Calculated properties

TASK on r2SCAN geometries predicts that aluminum-doped SiGe (F-43m) with a dopant concentration of 7.3×10²⁰ atoms/cm³ (3.12% of the silicon replaced) (ordered-alloy model without spin-orbit coupling, periodic arrangement of neutral dopant atoms, undoped bulk r2SCAN cell dimensions) (remark: the same calculation in HSE06 missed its lab check) has a calculated energy gap change due to doping, between the band edges of host character of -0.049 eV. PBE0-D3(BJ)//ωB97X-D3(BJ) gives the gas-phase dissociative electron attachment e⁻ + TaMeCl3 → TaCl3⁻ + CH3 (remark: not checked against measurements; a ground state's spin is unsure) a thermochemical threshold at 0 K of 1.46 eV. r2SCAN+rVV10 gives C2H4 adsorbed on α-quartz SiO2(0001) with 9.7 geminal silanols per nm² (coverage 0.70 per nm², intact) a deformation energy of the substrate of 0.01 eV, a distortion energy of the adsorbate, E_dist,ads of 0.00 eV, an E_int between the deformed adsorbate and surface of -0.26 eV, a nonlocal dispersion component of E_ads of -0.13 eV, a zero-point vibrational energy difference upon adsorption of 0.03 eV and a maximum harmonic frequency of the adsorbate of 3224 cm^-1. r2SCAN with semicore states predicts that a Ga atom (bonded to 4 O at 1.84 to 1.88 Å) in In-Ga-Zn oxide (amorphous, 1:3:6 metal atomic ratio) (non-defective cell, melt-quench realization 3) (remark: such values missed their lab check; a learned potential made the glass) has a ⁷¹Ga C_Q of 12.5 MHz. HSE06 hybrid DFT predicts that interstitial Ti in diamond cubic Si (space group Fd-3m) (remark: a lower state may be missing; this method missed its lab check) has a lowest charge state that is stable of 0.00 e. r2SCAN meta-GGA predicts that O_i at the bcc Mo Σ33 (-2 -13 5)/(-3 -3 2) asymmetric boundary (33.6°) (90 sites prescreened with a machine-learned potential, this one at rank 76 from the most stable, 0.72 solute atoms per square nanometre) has a minimum O-Mo distance of 1.92 Å, a q_Bader(O solute) of -1.25 e and a Voronoi polyhedron volume of the O impurity of 10.9 Å3. transition-state theory on r2SCAN-D4//PBE0-D3(BJ) predicts that the gas-phase reaction Al(tBu)3 + H2O → Al(tBu)2(OH) + isobutane (remark: not checked against measurements; the reactants first form a complex; the barrier from the reactants' complex may be much higher) has a log10 of the reaction frequency per molecule (s⁻¹) in 100 Pa of co-reactant at 200 °C of 5.8, a log10 of the reaction frequency per molecule (s⁻¹) in 100 Pa of co-reactant at 300 °C of 5.2 and a log10 of the reaction frequency per molecule (s⁻¹) in 100 Pa of co-reactant at 400 °C of 4.8. r2SCAN meta-GGA gives a pair made of P at the Si position and the N vacancy (PSi–VN) in beta-Si3N4 (space group P6_3/m, hexagonal) (net charge 0, at the N lattice position having 3 Si atoms 1.73 to 1.74 Å away) (remark: the vacancy's electrons may be shared out unevenly) a mean Bader charge on 3 N atoms at 2.2 Å from the defect centre of -2.24 e, a q_Bader(Si) for one atom 2.2 Å from the defect center (lower of 2 distinct values at this distance) of 2.23 e, a net Bader charge of one silicon atom located 2.2 Å from the center of the defect, for the higher-valued of 2 kinds of site there of 2.32 e, a Bader partial charge q on one nitrogen atom lying 2.7 Å from the defect center of -2.28 e, a mean Bader charge on 2 N atoms at 2.9 Å from the defect centre of -2.29 e and a Bader partial charge q on one silicon atom lying 3.0 Å from the defect center of 3.07 e. ωB97M-V//ωB97X-D3(BJ) gives the gas-phase dissociative electron attachment e⁻ + Ir(OH)3 → Ir(OH)2⁻ + OH (remark: not checked against measurements) a thermochemical threshold at 0 K of 1.27 eV. r2SCAN+rVV10 gives Mg-doped wurtzite ZnO (50% of cations replaced), dopants in full columns along [0001] (stress-free Zn24Mg24O48 supercell, coherent polarization reversal via the layered hexagonal structure) (remark: not checked against measurements) a polarisation switching barrier of 37.6 meV per formula unit and an energy of the switched state relative to the initial state, with the dopant sites unchanged of 0.0 meV per formula unit. transition-state theory on optB88-vdW//r2SCAN+rVV10 (no better than guessing on published processes) predicts that the initial uptake of WF6 after the inhibitor (dimethylamino)trimethylsilane (100 Pa; a layer with a one-molecule gap in each cell wherever it stays) on TiN(100) (bare) versus OH-terminated a-SiO2 at 4.1 per nm² (at 10 Pa precursor) (remark: r2SCAN+rVV10 missed its lab check on sticking probabilities; first steps on ideal surfaces, not a film's selectivity; one patch of a glass that a learned potential made; the limits are for a further step that takes 1 s or no time; the slab has a lower form; this approach missed its lab check on selectivity) has a lower limit of lg(r_TiN(100)/r_SiO2) at 250 °C of 7.8 and an upper-bound log10 uptake-rate ratio TiN(100)/SiO2 at 250 °C of 10.5. ωB97X-D3(BJ) gives gaseous RhCl(PF3)⁻ (doublet, anion of: chloro(trifluorophosphine)rhodium) a Hirshfeld charge on Rh of -0.10 e, a Hirshfeld charge on Cl of -0.53 e, a Hirshfeld charge on coordinated phosphorus trifluoride of -0.37 e, a Hirshfeld spin density on Rh of 1.03, a Hirshfeld spin density on Cl of 0.01 and a Hirshfeld spin population on the trifluorophosphine ligand of -0.04. r2SCAN+rVV10 predicts that CH3CH2SH on clean Ru(0001) (0.99 intact molecules per nm²) (remark: at best metastable, as a reacted form is lower in r2SCAN+rVV10) has a deformation energy of the substrate of 0.11 eV, a distortion energy of the adsorbate, E_dist,ads of 0.03 eV, an E_int between the deformed adsorbate and surface of -2.08 eV and a nonlocal dispersion component of E_ads of -0.43 eV. r2SCAN+rVV10//rev-vdW-DF2 predicts that the elementary step Ir(CH2CHCH2)* + O* → Ir(CH2CHCH)* + OH* on Ir(211) (remark: the same calculation in rev-vdW-DF2 missed its lab check) has an activation barrier with respect to the separately adsorbed reactants of 1.45 eV. HSE06 hybrid DFT gives a Si atom (bonded to 3 Si at 2.38 to 2.40 Å; 3.7 Å from the defect's centre; 3.2 Å into the Si from the interface) at a Si vacancy (charge -2; 0.6 Å into the Si from the interface) in a stack of Si4O5N2/Si(001) (remark: one small model of the interface; atoms move off their sites) a q_IAO(Si) in the ground state of -0.17 e. transition-state theory on optB88-vdW//r2SCAN+rVV10 predicts that the reaction [C2H3O2]H* + Hf(NMe2)4 → [C2H3O2]Hf(NMe2)3* + HNMe2 (Hf(NMe2)4 = tetrakis(dimethylamido)hafnium) at a full inhibitor layer of acetic acid (bound by AcOH + OH* → C2H3O2* + H2O; 3.9 per nm²) on amorphous Ta2O5 with 4.7 OH/nm² (surface cell area 1.27 nm², p = 10 Pa) (remark: not checked against measurements; an upper limit; one patch of a glass that a learned potential made; the slab has a lower form; with estimated vibrations) has a log10 of the fraction of impinging molecules that react at 250 °C of 0.0.